Computed values

| Compound | Space group | Theory | Result |
|---|---|---|---|
| trigonal InW2N5 | P3, trigonal | r2SCAN | mass per unit volume 6.12 g/cm³; energy above the convex hull of competing phases 98 meV/atom; cohesion energy 5.56 eV atom⁻¹; density of states at the Fermi level 0.15 per eV per atom |
| trigonal AlGe2N3 | P3m1, trigonal | r2SCAN | cell volume per atom 13 Å3/atom |
| monoclinic ZnSnSe2 | Pm, monoclinic | r²SCAN+rVV10 | net spin moment 0.0 μ_B/atom |
| ZnAuF3 | P-1 | r2SCAN | cell volume per atom 13 Å3/atom |